{"compound": "Li5MgHf18N24", "space_group": "Cmmm", "system": "(001) surface", "method": "r2SCAN", "surface energy γ [J/m^2]": 1.46}
{"compound": "TmTa3B8", "space_group": "P6/mmm", "method": "r2SCAN", "mean atomic volume [Å3/atom]": 9.6}
{"compound": "Mo2B", "space_group": "Cmcm", "method": "r2SCAN", "net magnetic moment μ [Bohr magnetons per atom]": 0.00}
{"compound": "TlSe", "space_group": "I4/mmm", "method": "r2SCAN", "density [g/cc]": 8.57, "energy of cohesion [eV per atom]": 2.64, "density of states at the Fermi energy [per eV per atom]": 0.369, "experimental value": "TlSe (tetragonal, I4/mcm): density 8.15 g/cm³"}
{"compound": "Si19C4", "space_group": "P-43n", "system": "temperature: 900, bands: hse06, carriers: holes, doping: 19", "method": "strained cells' stresses (r2SCAN)", "longitudinal modulus used as AMSET input [GPa]": 194}
{"compound": "Ti2CO", "space_group": "R-3m", "method": "r2SCAN", "lowest principal value of ρ_e-ph at room temperature from the r2SCAN functional [micro-ohm cm]": 11.82, "r2SCAN electrical resistivity anisotropy ratio (max/min)": 3.44, "ρ_ph(77 K) from Ziman's formula with r2SCAN [micro-ohm cm]": 0.81, "temperature coefficient of the phonon-limited resistivity at room temperature in r2SCAN [% per K]": 0.455, "r2SCAN Drude scattering time τ at room temperature [fs]": 9.6, "r2SCAN plasma frequency [eV]": 5.74}
{"compound": "Ti3Ta4W12Ru4Os4Sn3", "space_group": "Cmmm", "method": "r2SCAN", "heat of formation [eV per atom]": -0.31}
{"compound": "Ni2Ir", "space_group": "Cmcm", "method": "r2SCAN", "heat of formation [eV per atom]": 0.01}